[transition-state theory on r2SCAN+rVV10] clean W(110) surface, reaction Hf(NMe2)4 → C8H23HfN4* + H* (by C-H scission; Hf(NMe2)4 = tetrakis(dimethylamido)hafnium) at a full inhibitor layer of (dimethylamino)dimethyl(octyl)silane (bound by SiMe2(nOct)(NMe2) → SiC11H26N* + CH3*; 1.3 per nm²), less one molecule per cell,, supercell area 1.48 nm², p_gas = 10 Pa (remark: not checked against measurements; with estimated vibrations): activation energy for reaction out of the adsorbed state from the Arrhenius equation at 250 °C = 0.36 eV, log10 of the attempt frequency for reaction from the adsorbed state in s⁻¹ at 250 °C = 8.5, decadic logarithm of the rate coefficient in s⁻¹ for reaction out of the adsorbed state at 250 °C = 5.0, log10(k_−1/s⁻¹) for the reverse step at 250 °C = -11.7, log10 of the fraction of impinging molecules that react at 250 °C = -4.1
[transition-state theory on rev-vdW-DF2//r2SCAN+rVV10] a-HfO₂ with an OH site density of 6.7 sites/nm², reaction Hf(NMe2)4 → HfC8H24N4(H)* (in which the surface's O-H bond parts, with what it took from the surface in brackets; Hf(NMe2)4 = tetrakis(dimethylamido)hafnium) at a full inhibitor layer of benzotriazole (bound by benzotriazole + OH* → C6H4N3* + H2O; 4.2 per nm²), supercell area 1.19 nm², p_gas = 10 Pa (remark: not checked against measurements; one patch of a glass that a learned potential made; the inhibitors move aside, over an unknown barrier; with estimated vibrations): activation energy for reaction out of the adsorbed state from the Arrhenius equation at 250 °C = 2.53 eV, decadic logarithm of the rate coefficient in s⁻¹ for reaction out of the adsorbed state at 250 °C = -14.5, log10 of the fraction of impinging molecules that react at 250 °C = -27.7
[transition-state theory on optB88-vdW//r2SCAN+rVV10] bare TiN(100) slab, reaction Ru(EtCp)2 → C14H17Ru* + H* (by C-H scission, on the surface's metal atoms; Ru(EtCp)2 = bis(ethylcyclopentadienyl)ruthenium) at a full inhibitor layer of diethyl disulfide (bound by Et2S2 → 2 C2H5S*; 2.8 per nm²), supercell area 1.78 nm², p_gas = 10 Pa (remark: not checked against measurements; from a constrained structure, not a true saddle; its electronic state is in doubt; with estimated vibrations): activation energy for reaction out of the adsorbed state from the Arrhenius equation at 250 °C = 2.75 eV, decadic logarithm of the rate coefficient in s⁻¹ for reaction out of the adsorbed state at 250 °C = -13.0, log10 of the fraction of impinging molecules that react at 250 °C = -24.3
[transition-state theory on rev-vdW-DF2//r2SCAN+rVV10] clean Ru(0001) surface, reaction Ru(EtCp)2 → C14H17Ru* + H* (by C-H scission; Ru(EtCp)2 = bis(ethylcyclopentadienyl)ruthenium) at a full inhibitor layer of (3-aminopropyl)triethoxysilane (bound by APTES → SiC9H22NO3* + ½ H2; 1.3 per nm²), supercell area 1.57 nm², p_gas = 10 Pa (remark: not checked against measurements; the inhibitors move aside, over an unknown barrier; with estimated vibrations): activation energy for reaction out of the adsorbed state from the Arrhenius equation at 250 °C = 0.52 eV, decadic logarithm of the rate coefficient in s⁻¹ for reaction out of the adsorbed state at 250 °C = 7.8, log10(k_−1/s⁻¹) for the reverse step at 250 °C = 4.9, log10 of the fraction of impinging molecules that react at 250 °C = -3.6
[transition-state theory on rev-vdW-DF2//r2SCAN+rVV10] bare Cu(111), reaction [C6H6N]* + Si(NCO)4 → NCO* + [C6H6N]Si(NCO)3 at a full inhibitor layer of aniline (bound by aniline → C6H6N* + ½ H2; 5.4 per nm²), 1.48 nm² cell, gas at 10 Pa (remark: not checked against measurements; a higher saddle may lie on the way; a surface atom is drawn up, over an unknown barrier; an unconfirmed saddle; with estimated vibrations): activation energy for reaction out of the adsorbed state from the Arrhenius equation at 250 °C = 1.91 eV, decadic logarithm of the rate coefficient in s⁻¹ for reaction out of the adsorbed state at 250 °C = -6.6, log10(k_−1/s⁻¹) for the reverse step at 250 °C = 4.2, log10 of the fraction of impinging molecules that react at 250 °C = -21.8
[transition-state theory on ωB97M-V//r2SCAN+rVV10] methylated a-SiO₂ slab modeling SiOCH, bearing 2.8 Si-CH₃ groups and 1.4 OH groups per nm², reaction O-[C3H9Si]* + SiH(NMe2)3 → O-SiH(NMe2)2* + [C3H9Si]NMe2 (SiH(NMe2)3 = tris(dimethylamino)silane) at a full inhibitor layer of (dimethylamino)trimethylsilane (bound by SiMe3(NMe2) + H* → SiC3H9* + C2H7N; 0.7 per nm²), supercell area 1.45 nm², p_gas = 10 Pa (remark: not checked against measurements; from a constrained structure, not a true saddle; one patch of a glass that a learned potential made; the slab may have a lower form; with estimated vibrations): activation energy for reaction out of the adsorbed state from the Arrhenius equation at 250 °C = 1.79 eV, decadic logarithm of the rate coefficient in s⁻¹ for reaction out of the adsorbed state at 250 °C = -6.1, log10(k_−1/s⁻¹) for the reverse step at 250 °C = -1.0, log10 of the fraction of impinging molecules that react at 250 °C = -17.4